Computed values

| Formula | Space group | Case | Functional | Remark | Result |
|---|---|---|---|---|---|
| Hg₂ZnS₂Se | #156 | neutral vacancy on the Se sublattice (VSe), 24-atom cell | PBE0 | - | computed max. energy gap near E_F 1.867 eV; computed energy gap between occupied and unoccupied states 1.867 eV |
| CdGa4As4S | R3m | (11-20) surface, 4.0 Å film | PET-OMat-S (machine-learned potential) | - | surface formation energy 0.4 J/m2 |
| Cd₃SSe₂ | #8 | neutral vacancy on the Cd sublattice (VCd) (site 5 of 6), 24-atom cell | LDA | doubtful: the moment doesn't fit the electron count, so bands are partly filled on this k-mesh | total spin magnetic moment of the cell 0.555 Bohr magnetons; maximum local spin moment 0.190 Bohr magnetons |
| TiRuO₄ | #113 | neutral O self-interstitial (Oᵢ), 24-atom cell | PBE | - | maximum displacement of a host atom from its unrelaxed position 0.496 Å |
| HfTi₂Se₆ | - | two-dimensional crystal | PBEsol | - | work function 5.3 eV |
| YAg2Au2In | Imm2 | - | PBEsol | doubtful: it includes the strain energy of another functional's geometry | E_form -0.4 eV atom⁻¹ |
| ordered Sc₀.₈In₀.₂N | #87 | Mn on the Sc site (MnSc), 1 in 12 | WC | doubtful: the moment doesn't fit the electron count, so bands are partly filled on this k-mesh | computed max. energy gap near E_F 0.654 eV; computed energy gap between occupied and unoccupied states 0.000 eV |
| GeTi2O6 | C2 | (001) surface, 11.9 Å film | PBEsol | - | VBM depth below vacuum 7.1 eV |
| Co₆NiPdSi₈ | #146 | - | LDA | doubtful: it includes the strain energy of another functional's geometry | E_form -0.7 eV atom⁻¹ |
| ordered In₀.₅Ga₀.₅As | #160 | neutral vacancy on the As sublattice (VAs) (next to 1 Ga and 3 In), 32-atom cell, from the pure elements | MACE-MPA-0 (machine-learned potential) | - | ΔE_f 1.6 eV |
| BeZrB | P-6m2 | (11-20) surface, 6.8 Å film | PBEsol | - | DOS within ~0.2 eV of E_F 0.636 states/eV per atom |
| Ba₅Al₉ | #166 | - | PBE | - | average volume per atom 28 Å3/atom |